Zn<sub>6</sub>Fe (Fm-3m, no. 225) by PBEsol → transverse elastic wave velocity in the polycrystal 2.638 km s⁻¹, θ<sub>D</sub> from elastic constants 363.2 K
TiMn4Al (F-43m), -3% biaxial strain in the (111) plane by r²SCAN → volume per atom 11.7 Å³/atom
Ga<sub>2</sub>ZnIr<sub>2</sub>Co<sub>2</sub>Mn (P4mm, no. 99) by MACE-MPA-0 (machine-learned potential) (remark: without LO-TO splitting) → highest phonon wavenumber at q = 0 (without LO–TO splitting) 245 cm^-1
InFe<sub>5</sub> (P-3m1, no. 164) by PBEsol → electronic density of states near the Fermi level (within about 0.2 eV) 0.690 states/eV per atom, spin polarisation in the vicinity of the Fermi level -19.74 %, largest on-site spin moment 2.405 μB, MCA energy (positive for easy-axis anisotropy) 0.086 meV atom⁻¹, MAE density (easy axis if positive) 1.103 MJ/m³, orbital magnetic moment μ<sub>L</sub> of the most magnetic species 0.060 μB
Co<sub>2</sub>MoTi<sub>3</sub>Si<sub>3</sub> (Amm2, no. 38), +2% biaxial strain in the (001) plane by PBEsol → volume per atom 13.6 Å³/atom
PdSrF<sub>6</sub> (R-3, no. 148) by PBEsol → volume per atom 15.3 Å³/atom
Ni<sub>2</sub>Ta<sub>2</sub>GeSi (Pmc2<sub>1</sub>, no. 26) by PBEsol → electronic density of states near the Fermi level (within about 0.4 eV) 0.556 states/eV per atom
SnSi<sub>4</sub> (I-4m2, no. 119), on the lattice of GeSi4 by rev-vdW-DF2 → electronic density of states near the Fermi level (within about 0.2 eV) 0.031 states/eV per atom
TaY<sub>3</sub>O<sub>7</sub> (Cmcm, no. 63) by r²SCAN (remark: doubtful: the result may have an error that comes from the set-up or the analysis) → conduction-band effective mass 1.46 mₑ
TaNO (C2/m), +2.25% shear strain between [100] and [010] by r²SCAN (remark: doubtful) → conduction-band effective mass 1.20 mₑ
CoRh<sub>2</sub>As (I4/mmm, no. 139) by WC → electronic density of states near the Fermi level (within about 0.2 eV) 0.587 states/eV per atom, avg. Fermi velocity v<sub>F</sub> 3.689 10⁵ m/s, spin polarisation in the vicinity of the Fermi level -6.57 %, largest on-site spin moment 1.583 μB
PtCo<sub>2</sub>Ti<sub>3</sub>Si<sub>3</sub> (Cm, no. 8), +3% uniaxial strain along [001] by r²SCAN → volume per atom 15.0 Å³/atom